{"compound": "PtPbBiO6", "space_group": "P312", "method": "LDA", "DOS near EF (about ±0.2 eV) [states/eV per atom]": 0.340}
{"compound": "ZrNbGe2Sb2", "space_group": "P4mm", "method": "PBEsol", "DOS near EF (about ±0.2 eV) [states/eV per atom]": 0.293, "G_Hill [GPa]": 88.32, "Young's modulus E in the Hill approximation [GPa]": 213.4, "second-order elastic constant C11 [GPa]": 205.8, "second-order elastic constant C12 [GPa]": 79.47, "second-order elastic constant C13 [GPa]": 70.57}
{"compound": "SrHg3Ga", "space_group": "I4mm", "system": "uniaxial strain ∥ [100]: +1.5%", "method": "r²SCAN", "DOS near EF (about ±0.2 eV) [states/eV per atom]": 0.418, "total energy per atom referenced to zero strain [meV per atom]": 0.633, "uniaxial normal stress (compression negative) [GPa]": 0.576}
{"compound": "La2InFeO6", "space_group": "R-3", "method": "r²SCAN", "remark": "not the ground state", "calculated band gap [eV]": 1.49}
{"compound": "VWGe", "space_group": "P-62m", "method": "revTPSS", "remark": "doubtful: it includes the strain energy of another functional's geometry", "E_f [eV/atom]": -0.10}
{"compound": "K2Na2ThS4", "space_group": "C2/m", "method": "r²SCAN", "mass per unit volume [g/cm³]": 2.971, "average nearest-neighbor distance ⟨dNN⟩ [angstrom]": 2.830, "cell length a [angstrom]": 14.86, "b [angstrom]": 4.315, "length of lattice vector c [angstrom]": 10.57, "cell angle beta (conventional cell) [degrees]": 127.0}
{"compound": "ZrV3Ru4", "space_group": "Im-3m", "method": "PBEsol", "bulk modulus K [GPa]": 239}
{"compound": "Hf6O", "space_group": "P-31m", "system": "on the lattice of Ti6O", "method": "PBEsol", "lowest ω_opt(Γ) (< 0 if imaginary) [cm⁻¹]": 88.28}
{"compound": "In5PSb4", "space_group": "R3m", "method": "PBEsol", "DOS near EF (about ±0.2 eV) [states/eV per atom]": 0.047, "G_Hill [GPa]": 21.38, "Young's modulus E in the Hill approximation [GPa]": 55.50, "second-order elastic constant C11 [GPa]": 77.54, "second-order elastic constant C12 [GPa]": 31.74, "second-order elastic constant C13 [GPa]": 27.11}
{"compound": "Rb3AsSe4", "space_group": "I-43m", "method": "evGW0@PBEsol", "calculated band gap [eV]": 3.40}
{"compound": "Ti6ZrMoC4", "space_group": "R3m", "method": "r²SCAN", "E_f [eV/atom]": -0.69}
{"compound": "In3SbTe2", "space_group": "P-3m1", "method": "PBEsol", "basal-plane ρe-ph at 300 K [uOhm cm]": 15.21, "c-axis electron-phonon resistivity at 300 K [uOhm cm]": 14.81, "λep": 0.370, "electron mean free path λ (300 K) [nm]": 12.25}
{"compound": "PbSi3Ge8", "space_group": "P1", "method": "AM05", "remark": "doubtful: it includes the strain energy of another functional's geometry", "alloy formation enthalpy from the Imm2 parent compounds PbGe2 and SiGe2 [meV per atom]": 24.05}
{"compound": "Y6Ge2TeSe3", "space_group": "C2", "method": "SevenNet-l3i5 (machine-learned potential)", "G_Hill [GPa]": 29.37, "Young's modulus E in the Hill approximation [GPa]": 75.86, "highest Γ-point phonon frequency of the simulation cell [cm⁻¹]": 207.9, "alloy formation enthalpy from the Immm parent compounds Y3GeTe2 and Y3GeSe2 [meV per atom]": 6.842, "Hill-averaged Poisson ratio": 0.291, "polycrystalline longitudinal sound velocity [km s⁻¹]": 4.221}
{"compound": "Sc2HfAu", "space_group": "P4/mmm", "method": "PBEsol", "bulk modulus K [GPa]": 91}
{"compound": "HfTi2Ga", "space_group": "Pmmm", "method": "GAM", "atomic volume [Å^3/atom]": 17.8}
{"compound": "MgBeZnSe3", "space_group": "P3m1", "method": "PBEsol", "atomic volume [Å^3/atom]": 21.7}
{"compound": "Gd3GaO", "space_group": "P-4m2", "method": "PBEsol", "remark": "doubtful", "DOS near EF (about ±0.4 eV) [states/eV per atom]": 1.160}
{"compound": "RbTlS", "space_group": "P3m1", "method": "PBEsol+D3", "calculated band gap [eV]": 1.52}
{"compound": "MgZr6Al", "space_group": "P4/mmm", "method": "HSE06", "E_f [eV/atom]": -0.11}
{"compound": "Sc2SbAsO6", "space_group": "R3m", "system": "-0.8% biaxial strain in the (10-10) plane", "method": "r2SCAN-L", "total energy per atom referenced to zero strain [meV per atom]": 1.258, "mean biaxial stress (tension positive) [GPa]": -1.072}
{"compound": "MgZn3O4", "space_group": "I-42m", "system": "uniaxial strain ∥ [100]: +1%", "method": "PBEsol", "atomic volume [Å^3/atom]": 11.8}
{"compound": "La3YO6", "space_group": "P3m1", "method": "HSE06", "calculated minimum vertical band gap [eV]": 5.470}
{"compound": "Ba2Ag2CoO2Se2", "space_group": "I4/mmm", "method": "r²SCAN", "remark": "doubtful: it relaxed to a cell whose proportions differ from the given one's by over 8%; without LO-TO splitting", "highest Γ-point phonon frequency [cm⁻¹]": 377}